Simulation summary

PBEsol on HSE06 geometries predicts that a S–Zr defect pair (S_N–Zr_Al) in AlN (aluminum nitride) (charge 0, spin 1, about C3v symmetry, nucleus: Al with 4 N at 1.89 to 1.92 Å, 4.38 Å from the atom with the most spin) (remark: the isotropic part lacks core polarization) has an isotropic component of the aluminum-27 hyperfine interaction of -1.65 MHz and a ²⁷Al dipolar hyperfine coupling b (A∥ = a_iso + 2b) of -0.15 MHz.
DD-PBE0 on HSE06 geometries gives a C–Zn defect pair (C_Al–Zn_Al) in alpha-alumina (charge +2, spin 1, about C1 symmetry, nucleus: Al with 6 O at 1.79 to 2.00 Å, 3.32 Å from the atom with the most spin) (remark: the isotropic part lacks core polarization) an isotropic component of the aluminum-27 hyperfine interaction of -14.3 MHz and a ²⁷Al dipolar hyperfine coupling b (A∥ = a_iso + 2b) of 0.67 MHz.